Simulation summary

monoclinic zirconia, Co_i defect, in the lowest form on its migration path by r2SCAN (remark: a rival form or path lies close; the supercell may bias an open shell's anisotropy; not checked against measurements) → lowest principal value of the defect elastic dipole, q = +2, Fermi energy at the valence-band maximum (expansion positive) 0.4 eV, elastic dipole tensor, middle principal component, q = +2, EF at VBM, positive if the defect expands the lattice 7.1 eV, largest principal value of the elastic dipole tensor in charge state +2 with the Fermi level at the VBM (positive for lattice expansion) 11.0 eV
c-boron nitride, (C_B + Mg_B) complex, in its lowest form at each charge by DD-r2SCAN (remark: not checked against measurements) → lowest principal value of the defect elastic dipole, q = -2, Fermi energy at the valence-band maximum (expansion positive) 23.8 eV, elastic dipole tensor, middle principal component, q = -2, EF at VBM, positive if the defect expands the lattice 32.5 eV, largest principal value of the elastic dipole tensor in charge state -2 with the Fermi level at the VBM (positive for lattice expansion) 50.9 eV
β-gallium oxide in C2/m, #12, (Li_Ga + Ti_Ga) complex, in its lowest form at each charge by r2SCAN (remark: the supercell may bias an open shell's anisotropy; not checked against measurements) → lowest principal value of the defect elastic dipole, q = +1, Fermi energy at the valence-band maximum (expansion positive) -0.5 eV, elastic dipole tensor, middle principal component, q = +1, EF at VBM, positive if the defect expands the lattice 4.1 eV, largest principal value of the elastic dipole tensor in charge state +1 with the Fermi level at the VBM (positive for lattice expansion) 8.6 eV
wurtzite GaN in P63mc, Sc on Ga's site next to interstitial N, in its lowest form at each charge by DD-r2SCAN (remark: not checked against measurements) → lowest principal value of the defect elastic dipole, q = -1, Fermi energy at the valence-band maximum (expansion positive) 15.2 eV, elastic dipole tensor, middle principal component, q = -1, EF at VBM, positive if the defect expands the lattice 18.3 eV, largest principal value of the elastic dipole tensor in charge state -1 with the Fermi level at the VBM (positive for lattice expansion) 30.8 eV
wurtzite aluminum nitride, (C_N + C_N) complex, in its lowest form at each charge by DD-r2SCAN (remark: not checked against measurements) → lowest principal value of the defect elastic dipole, q = -1, Fermi energy at the valence-band maximum (expansion positive) -0.2 eV, elastic dipole tensor, middle principal component, q = -1, EF at VBM, positive if the defect expands the lattice 17.2 eV, largest principal value of the elastic dipole tensor in charge state -1 with the Fermi level at the VBM (positive for lattice expansion) 17.2 eV
cubic scandium oxide in Ia-3, #206, (Al_Sc + N_O) complex, in its lowest form at each charge by r2SCAN (remark: the pair may not be bound; not checked against measurements) → lowest principal value of the defect elastic dipole, q = -1, Fermi energy at the valence-band maximum (expansion positive) -6.7 eV, elastic dipole tensor, middle principal component, q = -1, EF at VBM, positive if the defect expands the lattice -6.3 eV, largest principal value of the elastic dipole tensor in charge state -1 with the Fermi level at the VBM (positive for lattice expansion) -3.5 eV
4H-silicon carbide, (As_Si + Cl_C) complex, in its lowest form at each charge by DD-r2SCAN (remark: not checked against measurements) → lowest eigenvalue of the elastic dipole tensor in charge state 0 (positive for lattice expansion) 20.9 eV, median of the three elastic dipole tensor eigenvalues for the defect with charge 0 (positive when the crystal tends to expand) 25.8 eV, largest principal value of the elastic dipole tensor in charge state 0 (positive for lattice expansion) 26.9 eV
monoclinic hafnium oxide in P21/c, #14, (Si_Hf + Li_i) complex, in its lowest form at each charge by HSE06 (remark: not checked against measurements) → lowest principal value of the defect elastic dipole, q = +1, Fermi energy at the valence-band maximum (expansion positive) -19.4 eV, elastic dipole tensor, middle principal component, q = +1, EF at VBM, positive if the defect expands the lattice -4.5 eV, largest principal value of the elastic dipole tensor in charge state +1 with the Fermi level at the VBM (positive for lattice expansion) 4.7 eV
alpha-quartz silica in P3221, #154, (Mg_Si + S_O) complex, in its lowest form at each charge by r2SCAN (remark: not checked against measurements) → lowest eigenvalue of the elastic dipole tensor in charge state 0 (positive for lattice expansion) -5.6 eV, median of the three elastic dipole tensor eigenvalues for the defect with charge 0 (positive when the crystal tends to expand) 2.5 eV, largest principal value of the elastic dipole tensor in charge state 0 (positive for lattice expansion) 13.2 eV
B4 zinc oxide, Ag_Zn defect, in its lowest form at each charge by HSE06 (remark: not checked against measurements) → lowest eigenvalue of the elastic dipole tensor in charge state 0 (positive for lattice expansion) 4.4 eV, median of the three elastic dipole tensor eigenvalues for the defect with charge 0 (positive when the crystal tends to expand) 7.5 eV, largest principal value of the elastic dipole tensor in charge state 0 (positive for lattice expansion) 7.5 eV
zinc-blende gallium arsenide, (Mg_Ga + Se_As) complex, in its lowest form at each charge by DD-r2SCAN → lowest eigenvalue of the elastic dipole tensor in charge state 0 (positive for lattice expansion) 3.5 eV, median of the three elastic dipole tensor eigenvalues for the defect with charge 0 (positive when the crystal tends to expand) 4.4 eV, largest principal value of the elastic dipole tensor in charge state 0 (positive for lattice expansion) 4.4 eV
diamond cubic Si in Fd-3m, Pt on Si's site next to S on Si's site, in its lowest form at each charge by HSE06 → lowest principal value of the defect elastic dipole, q = +2, Fermi energy at the valence-band maximum (expansion positive) -8.4 eV, elastic dipole tensor, middle principal component, q = +2, EF at VBM, positive if the defect expands the lattice -8.4 eV, largest principal value of the elastic dipole tensor in charge state +2 with the Fermi level at the VBM (positive for lattice expansion) 9.9 eV